Simulation summary

The reaction H(surface) + HBr(g) → Br(surface) + H2(g) on Si(110), with one H on each top Si atom, after replacing 2.4 H per nm² by Br (1.25 nm² cell) was studied in r²SCAN+rVV10 (remark: this method missed its lab check on metals), where its mean energy of reaction for building up this coverage from zero equals -0.89 eV and its ΔE_r averaged over the coverage interval starting at 0.8 nm⁻² and ending at this coverage equals -0.88 eV.
Within RPBE//r²SCAN+rVV10, the reaction HBr(g) → Br(surface) + 1/2 H2(g) on initially bare Ag(100), after adsorbing 3.0 Br per nm² (1.33 nm² cell) (remark: r2SCAN+rVV10 missed its lab check) is found to have a mean energy of reaction for building up this coverage from zero of -0.83 eV.
The reaction 1/2 F2(g) → F(surface) on initially bare Si0.5Ge0.5(100), with buckled dimers (p(2×2)), after adsorbing 3.3 F per nm² (A = 1.23 nm² per surface cell) was studied in r²SCAN+rVV10 (remark: this method missed its lab check on metals; one random arrangement of the alloy), where its mean energy of reaction for building up this coverage from zero equals -4.67 eV and its ΔE_r averaged over the coverage interval starting at 1.6 nm⁻² and ending at this coverage equals -4.72 eV.
Within r²SCAN+rVV10, the reaction O(surface) + 2 HBr(g) → 2 Br(surface) + H2O(g) on m-ZrO2(-111), clean before modification, with 3.0 O nm⁻² converted to 2 Br each (A = 1.33 nm² per surface cell) (remark: not checked against measurements) is found to have a mean energy of reaction for building up this coverage from zero of -1.92 eV and a ΔE_r averaged over the coverage interval starting at 1.5 nm⁻² and ending at this coverage of -1.43 eV.
The reaction H2S(g) → S(surface) + H2(g) on nickel (111) surface, bare before adsorption, with 14.4 × 10¹⁴ S atoms/cm² adsorbed (A = 0.62 nm² per surface cell) was studied in r²SCAN+rVV10 (remark: this method missed its lab check; a rebuilt layer, which a real surface needn't reach), where its mean energy of reaction for building up this coverage from zero equals -1.18 eV.
Within RPBE//r²SCAN+rVV10, the reaction OH(surface) + HBr(g) → Br(surface) + H2O(g) on hydroxylated anatase TiO2(001), with 4.7 terminal OH per nm², after replacing 4.7 OH per nm² by Br (1.28 nm² cell) (remark: not checked against measurements) is found to have a mean energy of reaction for building up this coverage from zero of 0.06 eV and a ΔE_r averaged over the coverage interval starting at 3.1 nm⁻² and ending at this coverage of 0.11 eV.
The reaction H(g) → H(surface) on clean NiAl(110) surface after uptake of 13.0 H atoms/nm² (A = 0.92 nm² per surface cell) was studied in r²SCAN+rVV10 (remark: this method missed its lab check), where its mean energy of reaction for building up this coverage from zero equals -2.61 eV.
Within RPBE//r²SCAN+rVV10, the reaction HF(g) → F(surface) + 1/2 H2(g) on Ru(0001) precovered with 1/4 ML O in hcp hollow sites (2×2) after adsorption of 7.9 F atoms per nm² (A = 1.01 nm² per surface cell) (remark: r2SCAN+rVV10 missed its lab check) is found to have a mean energy of reaction for building up this coverage from zero of 0.18 eV.
Within HSE06//r²SCAN+rVV10, the reaction HF(g) → HF(surface, split or whole) on initially bare α-MoO3(010) slab carrying 7.0 adsorbed HF per nm² (A = 1.29 nm² per surface cell) (remark: not checked against measurements; a rebuilt layer, which a real surface needn't reach; the slab may be too thin) is found to have a mean energy of reaction for building up this coverage from zero of -0.40 eV and a ΔE_r averaged over the coverage interval starting at 5.4 nm⁻² and ending at this coverage of -0.61 eV.
Within r²SCAN+rVV10, the reaction O(surface) + 2 HBr(g) → 2 Br(surface) + H2O(g) on originally adsorbate-free bixbyite In2O3(111) following oxygen-to-bromine exchange (3.4 O removed per nm², 2 Br added per O removed) (A = 1.78 nm² per surface cell) (remark: not checked against measurements; a rebuilt layer, which a real surface needn't reach) is found to have a mean energy of reaction for building up this coverage from zero of -2.63 eV and a ΔE_r averaged over the coverage interval starting at 1.7 nm⁻² and ending at this coverage of -1.85 eV.
Within RPBE//r²SCAN+rVV10, the reaction HF(g) → F(surface) + 1/2 H2(g) on (010) face of orthorhombic NiSi (Pnma, b shortest), initially bare, with fluorine adsorbed at an areal density of 10.6 atoms nm⁻² (A = 1.13 nm² per surface cell) (remark: not checked against measurements; a rebuilt layer, which a real surface needn't reach; the starting surface has a lower form) is found to have a mean energy of reaction for building up this coverage from zero of -0.98 eV.
The reaction H(g) → H(surface) on 4H-SiC(0001), with one H on each top Si atom, after adsorbing 6.1 H per nm² (A = 0.98 nm² per surface cell) was studied in r²SCAN+rVV10 (remark: this method missed its lab check on metals; a rebuilt layer, which a real surface needn't reach; on the hexagonally stacked one of this polytype's two terraces), where its mean energy of reaction for building up this coverage from zero equals -2.14 eV.
The reaction 1/2 Cl2(g) → Cl(surface) on initially bare Pt(110), after adsorbing 13.8 Cl per nm² (0.87 nm² cell) was studied in RPBE//r²SCAN+rVV10 (remark: r2SCAN+rVV10 missed its lab check; a rebuilt layer, which a real surface needn't reach; its electronic state is in doubt; r2SCAN+rVV10's magnetism here may be an artefact), where its mean energy of reaction for building up this coverage from zero equals -0.82 eV and its ΔE_r averaged over the coverage interval starting at 9.2 nm⁻² and ending at this coverage equals -0.33 eV.
Within RPBE//r²SCAN+rVV10, the reaction Br(g) → Br(surface) on initially bare RuAl(110), after adsorbing 8.0 Br per nm² (1.00 nm² cell) (remark: r2SCAN+rVV10 missed its lab check; r2SCAN+rVV10's magnetism here may be an artefact) is found to have a mean energy of reaction for building up this coverage from zero of -2.53 eV.
Within rev-vdW-DF2//r²SCAN+rVV10, the reaction HF(g) → F(surface) + 1/2 H2(g) on Ge(100)-p(2×2) + 7.8 F/nm², adsorbed on the bare buckled-dimer surface (A = 1.28 nm² per surface cell) (remark: r2SCAN+rVV10 missed its lab check on metals; a rebuilt layer, which a real surface needn't reach) is found to have a mean energy of reaction for building up this coverage from zero of -0.71 eV.
Within r²SCAN+rVV10, the reaction OH(surface) + HBr(g) → Br(surface) + H2O(g) on hydroxylated monoclinic HfO2(001) surface bearing 7.6 bridging OH/nm², after 5.7 OH/nm² were substituted by Br (A = 1.05 nm² per surface cell) (remark: not checked against measurements) is found to have a mean energy of reaction for building up this coverage from zero of 0.07 eV and a ΔE_r averaged over the coverage interval starting at 3.8 nm⁻² and ending at this coverage of 0.24 eV.